formula  system  theory  remark  result
amorphous In-Zn oxide (In:Zn = 5:1)  O atom (bonded to 4 In at 2.15 to 2.33 Å), defect-free, quenched sample 1  HSE06 on r²SCAN geometries  such values missed their lab check; a learned potential made the glass  ¹⁷O QCC (C_Q) -2.70 MHz
hawleyite (CdS)  P-for-S substitution (P_{S})  HSE  a charge may not be stable; not checked against measurements  zero-phonon line for electron capture in charge state 0 1.28 eV; relaxation energy E_rel (electron capture, initial charge 0) 0.44 eV; mean phonon energy of the q → q − 1 electron-capture transition with q = 0 25 meV; lower limit on the Huang–Rhys factor for electron capture by a center of charge 0 17.5; classical energy barrier to non-radiative electron capture by the defect in charge state 0 0.41 eV; emission peak energy for radiative electron capture in charge state 0 0.84 eV
gas-phase abstraction WH2Cp2 + NH2 → WHCp2 + NH3  -  ωB97X-D3(BJ)  -  R_W–H (reacting bond in reactant 1) 1.70 Å; Mayer bond order of the first reactant's reacting tungsten–hydrogen bond 0.90; W Hirshfeld charge (first reactant) 0.17 e
surface reaction N2H4(ads) → 2 NH2(ads) on Rh(111) with 1.9 preadsorbed acetylacetonate ligands per nm²  1.57 nm² cell, acac: acetylacetonate  harmonic transition-state theory on r²SCAN+rVV10//rev-vdW-DF2  the same calculation in rev-vdW-DF2 missed its lab check on clean surfaces' barriers; the slab's lower magnetic state isn't used  log10(kf/s⁻¹) at 200 °C 5.8; log10(kf/s⁻¹) at 300 °C 7.2; log10(kf/s⁻¹) at 400 °C 8.2; log10 of the reverse rate constant in s⁻¹ at 300 °C, per site at unit coverages -1.8
Cl_i defect in amorphous In-Ga-Zn oxide, cation ratio In:Ga:Zn = 3:2:1  at a site where it rests at charge -1 as a chloride ion, with Cl bonded to Ga at 2.41 Å, Zn at 2.63 Å, In at 2.68 Å, Fermi level at the conduction band minimum, against ½Cl2  HSE  a learned potential made the glass; not checked against measurements; one site in one model  ΔEf (charge -1) -0.71 eV
amorphous SiO2 surface with an OH density of 4.1 nm⁻²  reaction [C2H3O2]* + HfCp2Me2 → Me* + [C2H3O2]Hf(C5H5)2Me (HfCp2Me2 = bis(cyclopentadienyl)dimethylhafnium) at a full inhibitor layer of acetic acid (bound by AcOH + OH* → C2H3O2* + H2O; 3.4 per nm²), less one molecule per cell,, in-plane cell area 1.45 nm², pressure of the gas 10 Pa  transition-state theory on rev-vdW-DF2//r²SCAN+rVV10  not checked against measurements; from a constrained structure, not a true saddle; one patch of a glass that a learned potential made; the slab has a lower form; the true top may be higher; with estimated vibrations  log10 of the first-order rate constant for reaction of the adsorbed species, in s⁻¹, at 250 °C -4.6
gaseous TiF3(NMe2)⁺  doublet, cation of: (dimethylamido)trifluorotitanium  ωB97X-D3(BJ)  -  zero-point energy 2.391 eV
gaseous SnCl3(NEtMe)  name: trichloro(ethylmethylamido)tin  ωB97M-V//ωB97X-D3(BJ)  -  E(anion, optimized) − E(anion, neutral geometry) -1.44 eV